First-principles data

With r2SCAN+U, we obtain for Bi2MgMnO6 in R3 a rms displacement along one axis at 298 K (Bi) of 0.079 Å, a rms displacement along one axis at 298 K (Mg) of 0.073 Å, a rms displacement along one axis at 298 K (Mn) of 0.059 Å and a rms displacement along one axis at 298 K (O) of 0.083 Å. With r2SCAN+U, we obtain for V2OF5 in P1 a rms displacement along one axis at 298 K (V) of 0.071 Å, a rms displacement along one axis at 298 K (O) of 0.095 Å and a rms displacement along one axis at 298 K (F) of 0.106 Å. Calculations on rhombohedral CuAlSe2 (copper aluminum selenide) in R3m, No. 160 with r2SCAN meta-GGA yield a rms displacement along one axis at 298 K (Cu) of 0.161 Å, a rms displacement along one axis at 298 K (Al) of 0.105 Å and a rms displacement along one axis at 298 K (Se) of 0.106 Å. With r2SCAN+U, we obtain for monoclinic Fe(SO4)F in C2/c, No. 15 a rms displacement along one axis at 298 K (Fe) of 0.078 Å, a rms displacement along one axis at 298 K (S) of 0.075 Å, a rms displacement along one axis at 298 K (O) of 0.106 Å and a rms displacement along one axis at 298 K (F) of 0.107 Å. Calculations on monoclinic Ag2Al2Te3S in C2, No. 5 with r2SCAN+rVV10 yield a rms displacement along one axis at 298 K (Ag) of 0.173 Å, a rms displacement along one axis at 298 K (Al) of 0.115 Å, a rms displacement along one axis at 298 K (Te) of 0.121 Å and a rms displacement along one axis at 298 K (S) of 0.120 Å. With r2SCAN meta-GGA, we obtain for trigonal BaGeIrO6 in P312, No. 149 a rms displacement along one axis at 298 K (Ba) of 0.095 Å, a rms displacement along one axis at 298 K (Ge) of 0.072 Å, a rms displacement along one axis at 298 K (Ir) of 0.067 Å and a rms displacement along one axis at 298 K (O) of 0.090 Å. Calculations on AgSn2As3 in Cc with r2SCAN+rVV10 yield a rms displacement along one axis at 298 K (Ag) of 0.153 Å, a rms displacement along one axis at 298 K (Sn) of 0.112 Å and a rms displacement along one axis at 298 K (As) of 0.116 Å. Calculations on rhombohedral Mg3In2Se6 (magnesium indium selenide) in R3, No. 146 with r2SCAN+rVV10 yield a rms displacement along one axis at 298 K (Mg) of 0.130 Å, a rms displacement along one axis at 298 K (In) of 0.124 Å and a rms displacement along one axis at 298 K (Se) of 0.123 Å. With r2SCAN meta-GGA, we obtain for monoclinic Ag2MgSiSe3S in Cm, No. 8 a rms displacement along one axis at 298 K (Ag) of 0.196 Å, a rms displacement along one axis at 298 K (Mg) of 0.139 Å, a rms displacement along one axis at 298 K (Si) of 0.106 Å, a rms displacement along one axis at 298 K (Se) of 0.132 Å and a rms displacement along one axis at 298 K (S) of 0.127 Å. Calculations on cubic MgMo2O4 (magnesium molybdenum oxide) in Fd-3m, No. 227 with r2SCAN+U yield a rms displacement along one axis at 298 K (Mg) of 0.075 Å, a rms displacement along one axis at 298 K (Mo) of 0.065 Å and a rms displacement along one axis at 298 K (O) of 0.077 Å. Calculations on tetragonal SrAu2F8 (strontium gold fluoride) in I-4, No. 82 with r2SCAN meta-GGA yield a rms displacement along one axis at 298 K (Sr) of 0.134 Å, a rms displacement along one axis at 298 K (Au) of 0.127 Å and a rms displacement along one axis at 298 K (F) of 0.173 Å. Calculations on ZnSnAs2 in R3m with r2SCAN+rVV10 yield a rms displacement along one axis at 298 K (Zn) of 0.119 Å, a rms displacement along one axis at 298 K (Sn) of 0.103 Å and a rms displacement along one axis at 298 K (As) of 0.104 Å. Calculations on monoclinic Cu2ZnSnTe2Se2 in C2, No. 5 with r2SCAN+rVV10 yield a rms displacement along one axis at 298 K (Cu) of 0.132 Å, a rms displacement along one axis at 298 K (Zn) of 0.120 Å, a rms displacement along one axis at 298 K (Sn) of 0.103 Å, a rms displacement along one axis at 298 K (Te) of 0.104 Å and a rms displacement along one axis at 298 K (Se) of 0.105 Å. With r2SCAN meta-GGA, we obtain for monoclinic CdBeSe2 (cadmium beryllium selenide) in Cm, No. 8 a rms displacement along one axis at 298 K (Cd) of 0.122 Å, a rms displacement along one axis at 298 K (Be) of 0.108 Å and a rms displacement along one axis at 298 K (Se) of 0.098 Å. Calculations on LiTlHPO3 in C2 with r2SCAN+rVV10 yield a rms displacement along one axis at 298 K (Li) of 0.136 Å, a rms displacement along one axis at 298 K (Tl) of 0.146 Å, a rms displacement along one axis at 298 K (H) of 0.196 Å, a rms displacement along one axis at 298 K (P) of 0.115 Å and a rms displacement along one axis at 298 K (O) of 0.142 Å. With r2SCAN meta-GGA, we obtain for tetragonal NaBiCu2F8 (sodium bismuth copper fluoride) in I422, No. 97 a rms displacement along one axis at 298 K (Na) of 0.121 Å, a rms displacement along one axis at 298 K (Bi) of 0.085 Å, a rms displacement along one axis at 298 K (Cu) of 0.099 Å and a rms displacement along one axis at 298 K (F) of 0.129 Å. Calculations on monoclinic Mn2VO3(PO4) in Cm, No. 8 with r2SCAN+U yield a rms displacement along one axis at 298 K (Mn) of 0.086 Å, a rms displacement along one axis at 298 K (V) of 0.077 Å, a rms displacement along one axis at 298 K (P) of 0.076 Å and a rms displacement along one axis at 298 K (O) of 0.102 Å. With r2SCAN meta-GGA, we obtain for CuCdGaS3 in Cm a rms displacement along one axis at 298 K (Cu) of 0.130 Å, a rms displacement along one axis at 298 K (Cd) of 0.121 Å, a rms displacement along one axis at 298 K (Ga) of 0.098 Å and a rms displacement along one axis at 298 K (S) of 0.099 Å. Calculations on triclinic SrAg(SO4)2 in P-1, No. 2 with r2SCAN meta-GGA yield a rms displacement along one axis at 298 K (Ag) of 0.099 Å, a rms displacement along one axis at 298 K (Sr) of 0.113 Å, a rms displacement along one axis at 298 K (S) of 0.090 Å and a rms displacement along one axis at 298 K (O) of 0.119 Å. Calculations on orthorhombic CdSiAsP in I212121, No. 24 with r2SCAN meta-GGA yield a rms displacement along one axis at 298 K (Cd) of 0.114 Å, a rms displacement along one axis at 298 K (Si) of 0.085 Å, a rms displacement along one axis at 298 K (As) of 0.090 Å and a rms displacement along one axis at 298 K (P) of 0.090 Å. With r2SCAN+rVV10, we obtain for monoclinic BiMnIn2S6 (bismuth manganese indium sulfide) in P21/m, No. 11 a rms displacement along one axis at 298 K (Bi) of 0.118 Å, a rms displacement along one axis at 298 K (Mn) of 0.135 Å, a rms displacement along one axis at 298 K (In) of 0.109 Å and a rms displacement along one axis at 298 K (S) of 0.113 Å. With r2SCAN meta-GGA, we obtain for trigonal CuGaSe2 (copper gallium selenide) in P3m1, No. 156 a rms displacement along one axis at 298 K (Cu) of 0.136 Å, a rms displacement along one axis at 298 K (Ga) of 0.105 Å and a rms displacement along one axis at 298 K (Se) of 0.104 Å. With r2SCAN meta-GGA, we obtain for rhombohedral LiTaTeO6 in R3, No. 146 a rms displacement along one axis at 298 K (Li) of 0.119 Å, a rms displacement along one axis at 298 K (Ta) of 0.052 Å, a rms displacement along one axis at 298 K (Te) of 0.049 Å and a rms displacement along one axis at 298 K (O) of 0.075 Å. With r2SCAN+rVV10, we obtain for orthorhombic GeF2 in P212121, No. 19 a rms displacement along one axis at 298 K (Ge) of 0.136 Å and a rms displacement along one axis at 298 K (F) of 0.168 Å.